Calculated properties

decomposition Al(CH$_3$)ClI* → AlClI* + CH$_3$* on CuAl(001) in its η2 phase (Al/Cu-terminated, axes b < c < a) | harmonic transition-state theory on r2SCAN+rVV10//rev-vdW-DF2 (remark: the same calculation in rev-vdW-DF2 missed its lab check on barriers; no saddle was found on the path) | log₁₀ of the forward rate constant k$_f$ (s⁻¹) at 200 °C: 6.8 | log₁₀ of the forward rate constant k$_f$ (s⁻¹) at 300 °C: 8.1 | log₁₀ of the forward rate constant k$_f$ (s⁻¹) at 400 °C: 9.0 | log10(k$_{rev}$/s⁻¹) at 300 °C, per site at unit coverages: 10.6 | log₁₀ of the surface reaction probability per collision from the gas phase at 300 °C: 0.0
reaction Cu(P(CH3)3)(Cp)* → Cu(Cp)* + P(CH3)3* on Al-terminated θ-CuAl2(001) precovered with 16.4 H per nm², slab area 1.83 × 10⁻¹⁴ cm² per cell | harmonic transition-state theory on RPBE//rev-vdW-DF2 (remark: the surface itself rearranges; the layer rearranges into a higher form than its reference, and a lower one may exist; may include a further rebuilding of the surface; may be too fast, as any rise to the separated fragments isn't counted; the reactant is unbound in this method, so this means little) | log₁₀ of the forward rate constant k$_f$ (s⁻¹) at 200 °C: 8.4 | log₁₀ of the forward rate constant k$_f$ (s⁻¹) at 300 °C: 9.2 | log₁₀ of the forward rate constant k$_f$ (s⁻¹) at 400 °C: 9.7
the reaction SiN(CH3)2* + H* → HN(CH3)2* + Si* on Si-terminated HfSi(210) (axes b < c < a) | harmonic transition-state theory on rev-vdW-DF2 (remark: this method missed its lab check on barriers) | log10 k$_{fwd}$ (s⁻¹ per site, unit coverages) at 200 °C: -3.1 | log10 k$_{fwd}$ (s⁻¹ per site, unit coverages) at 300 °C: -0.2 | log10 k$_{fwd}$ (s⁻¹ per site, unit coverages) at 400 °C: 1.9 | log10(k$_{rev}$/s⁻¹) at 300 °C, per site at unit coverages: -0.5
the reaction MoO2Br2* → MoOBr2* + O* on Si-terminated tetragonal MoSi2(112) precovered with 6.5 Br per nm², 1.24 nm² cell | harmonic transition-state theory on r2SCAN+rVV10//rev-vdW-DF2 (remark: the same calculation in rev-vdW-DF2 missed its lab check on clean surfaces' barriers; the surface itself rearranges; it may split as it lands; the layer has a lower arrangement that the search missed; the saddle has no imaginary mode on a rigid slab; may be too fast, as any rise to the separated fragments isn't counted) | log₁₀ of the forward rate constant k$_f$ (s⁻¹) at 200 °C: -0.8 | log₁₀ of the forward rate constant k$_f$ (s⁻¹) at 300 °C: 1.5 | log₁₀ of the forward rate constant k$_f$ (s⁻¹) at 400 °C: 3.2
c-[C(CO)CHCHCHCH]* + O* → c-[C(CO)CCHCHCH]* + OH* on Pt(111) | harmonic transition-state theory on rev-vdW-DF2 (remark: this method missed its lab check on barriers) | log10 k$_{fwd}$ (s⁻¹ per site, unit coverages) at 200 °C: -1.1 | log10 k$_{fwd}$ (s⁻¹ per site, unit coverages) at 300 °C: 1.5 | log10 k$_{fwd}$ (s⁻¹ per site, unit coverages) at 400 °C: 3.3 | log10(k$_{rev}$/s⁻¹) at 300 °C, per site at unit coverages: 6.3
reaction Mo(CH2CHCH2)Cp(CO)2* → Mo(CH2CHCH2)Cp(CO)* + CO* on Mo(110) precovered with 4.6 NH per nm², slab area 1.75 × 10⁻¹⁴ cm² per cell | harmonic transition-state theory on r2SCAN+rVV10//rev-vdW-DF2 (remark: the same calculation in rev-vdW-DF2 missed its lab check on clean surfaces' barriers; the barrier may be too high, as the path starts above the reactants' lowest state; may be too fast, as any rise to the separated fragments isn't counted) | log₁₀ of the forward rate constant k$_f$ (s⁻¹) at 200 °C: 5.1 | log₁₀ of the forward rate constant k$_f$ (s⁻¹) at 300 °C: 6.5 | log₁₀ of the forward rate constant k$_f$ (s⁻¹) at 400 °C: 7.5 | log10 of the probability of reaction per impinging gas molecule at 300 °C, provided the layer does not block it: 0.0
transfer of one chlorine atom from SiHCl$_3$* to the surface, leaving SiHCl$_2$*, on CoSi(100) (Co/Si-terminated, 3.4 preadsorbed CO/nm²), slab area 1.17 × 10⁻¹⁴ cm² per cell | harmonic transition-state theory on r2SCAN+rVV10//rev-vdW-DF2 (remark: the same calculation in rev-vdW-DF2 missed its lab check on clean surfaces' barriers; an adsorbed state may be short-lived; only an estimate, as no saddle converged; the slab's lower magnetic state isn't used) | log₁₀ of the forward rate constant k$_f$ (s⁻¹) at 200 °C: 9.0 | log₁₀ of the forward rate constant k$_f$ (s⁻¹) at 300 °C: 9.6 | log₁₀ of the forward rate constant k$_f$ (s⁻¹) at 400 °C: 10.1
dissociation of adsorbed TiI into adsorbed Ti and I on the Al-terminated Al$_3$Ti(110) surface precovered with 10.7 C per nm², slab area 1.4 × 10⁻¹⁴ cm² per cell | harmonic transition-state theory on r2SCAN+rVV10//rev-vdW-DF2 (remark: the same calculation in rev-vdW-DF2 missed its lab check on clean surfaces' barriers; the surface itself rearranges; the layer has a lower arrangement that the search missed; may include a further rebuilding of the surface) | log₁₀ of the forward rate constant k$_f$ (s⁻¹) at 200 °C: 9.3 | log₁₀ of the forward rate constant k$_f$ (s⁻¹) at 300 °C: 9.8 | log₁₀ of the forward rate constant k$_f$ (s⁻¹) at 400 °C: 10.2